Simulation summary

Calculations on LiIr2Ge [Fm-3m] with PBEsol, at 300 K with vibrations yield a vibrationally corrected PBEsol equilibrium volume at room temperature of 12.76 Å³ per atom. Calculations on Nb6Sb4Te3Se7 [R3m] with a learned potential, on a structure that the potential relaxed and DFT didn't yield a volume of the MLFF-optimized structure without DFT optimization of 21.16 Å³ per atom, a ΔEf with both energy and relaxation from an ML potential instead of DFT of -0.647 eV atom⁻¹ and a machine-learned force field energy above the hull of competing phases (MLFF-optimised geometry, not optimised by DFT) of 87 meV per atom. Calculations on OsBe [Pm-3m] with DFT (r2SCAN) yield a formation energy per atom of -0.01 eV atom⁻¹. With DFT (r2SCAN), we obtain for MoNbTiB2 [Pmc2_1] a ρ_calc of 7.25 g cm⁻³, a signed distance to the hull of all other phases (positive above) of -19 meV per atom, an energy of cohesion of 6.57 eV atom⁻¹ and an electronic density of states at the Fermi level N(EF) of 0.24 per eV per atom. With r2SCAN, averaged at 300 K, we obtain for inverse spinel MgGa2O4 [Imma] an average hole effective mass of 1.85 m0. With DFT (PBE), we obtain for LaPd2H7 [P4/mmm] a formation energy per atom of -0.17 eV atom⁻¹. With r2SCAN, harmonic, we obtain for Ni3Zr3Sb4 [I-43d] (element: Sb) a lowest Γ-point optical phonon frequency (r2SCAN, negative if imaginary) of 94 cm^-1, a r2SCAN wavenumber of the highest optical mode at Γ excluding the non-analytical term of 273 cm^-1, a minimum r2SCAN phonon frequency at cell-doubling zone-boundary points (negative if imaginary) of 63 cm^-1, a frequency of the leading phonon instability in r²SCAN (negative, 0 if no mode is unstable) of 0 cm^-1, an upper limit of the r2SCAN phonon spectrum of 273 cm^-1 and a r²SCAN mean phonon frequency of 158 cm^-1. With DFT (r2SCAN), we obtain for MgNaSb [F-43m] a ρ_calc of 3.36 g cm⁻³, a signed distance to the hull of all other phases (positive above) of 68 meV per atom and an energy of cohesion of 2.37 eV atom⁻¹.